Formula & Space group & Case & Functional & Remark & Surface energy per unit area [J/m²] \\
\hline
AgCrSeTe & R3m & (11-20) surface, 3.8 Å film & LDA & - & 0.5 \\
C$_{2}$TaTi & No. 166 & (11$\bar{2}$0) face, 7.7 Å thick & WC & doubtful: it includes the strain energy of another functional's geometry & 3.9 \\
AlGa$_{5}$N$_{6}$ & No. 157 & (10$\bar{1}$0) face, 9.5 Å thick & r2SCAN & - & 2.0 \\
Ru$_{3}$Si$_{2}$VZr$_{3}$ & No. 189 & (10$\bar{1}$0) face, 22.9 Å thick & PBE & - & 2.5 \\